{"formula": "orthorhombic BaAg₂SiSe₂S₂", "sg": "Fmm2, No. 42", "xc": "optB88-vdW", "remark": "doubtful: the cell and its end members may not have kept one structure", "energy of mixing from BaAg2SiSe4 and BaAg2SiS4 in the I-42m structure [meV/atom]": 6.515}